DFT results

compound, symmetry, system, theory, remark, result
NbWS2Se2, Cm, "sheet, 2 layers", optB88-vdW, doubtful, electron work function 6.03 eV
cubic Mg2Sn, -, "(111)-oriented surface, film 7.9 angstroms in thickness", DFT (LDA), -, electron affinity (EA) 3.34 eV
Pt2S2SeTe, P3m1, "Cl substituting for Se, 1 in 4", rev-vdW-DF2, -, lattice constant a 3.774 Å; cell length c 9.747 Å; average distance from the dopant site to its 3 nearest neighbors 2.567 Å; relative change in volume per atom 0.129 %
Ba3Al2Si2, Immm, "(100)-oriented surface, film 6.4 angstroms in thickness", MACE-MPA-0 (machine-learned potential), -, surface energy γ 0.66 J/m²
In2GaP3, I-4m2, "(100)-oriented surface, film 4.0 angstroms in thickness", DFT (PBEsol), -, surface energy γ 0.60 J/m²
2H-WSSe, P63mc, "two-dimensional structure, 3 monolayers", DFT (r2SCAN), doubtful, electron affinity (EA) 5.48 eV
VSi2, -, "(0001)-oriented slab, ~8 Å thick, outermost V replaced by W", DFT (PBEsol), -, electron work function 4.45 eV
Ti4CN3, P4/mmm, "(110)-oriented surface, film 6.4 angstroms in thickness", DFT (PBE), -, electronic DOS in a window of about ±0.2 eV centered on the Fermi energy 0.352 states/eV per atom